{"formula": "Ni₄P₂Ti", "sg": "P4₂/mnm", "case": "(001) surface, 5.3 Å thick film", "xc": "r2SCAN", "E_vac − E_F [eV]": 4.63}
{"formula": "Mg3Zr2Ga3", "sg": "Pmmm", "case": "neutral Mg vacancy (site 2 of 3), 32-atom cell", "xc": "PBEsol", "DOS within ~0.4 eV of E_F [states/eV per atom]": 0.376}
{"formula": "Bi₂GaHf₃Zr₃", "sg": "P6̄2m", "xc": "PET-MAD-S 1.6 (machine-learned potential)", "bulk modulus B_0 [GPa]": 101}
{"formula": "InMgZn", "case": "(112̄0) surface slab, ~9 Å thick, outermost In replaced by Al", "xc": "WC", "E_vac − E_F [eV]": 3.74}